Computed values

We ran scalar-relativistic r2SCAN on a single gas-phase pair of neutral He and Sc atoms (zero of energy at infinitely separated atoms, lowest electronic state obtained) (remark: not checked against measurements) and found that its interaction energy (1.2 Å apart) is 7.044 eV, its interaction energy (1.3 Å apart) is 4.659 eV, its interaction energy (1.4 Å apart) is 3.095 eV, its interaction energy (1.5 Å apart) is 2.085 eV, its interaction energy (1.6 Å apart) is 1.441 eV and its interaction energy (1.8 Å apart) is 0.775 eV. When Hf₀.₅Zr₀.₅O₂, antipolar o-phase (Pbca), Sn on 6.25% of cation sites, 1.56% of O sites vacant and uncompensated (zero stress, one Hf₁₅Zr₁₅Sn₂O₆₃ special quasirandom structure (SQS)) is calculated with DFT-LDA (remark: not checked against measurements), the energy relative to the polar Pca21 phase is -10.5 meV per formula unit.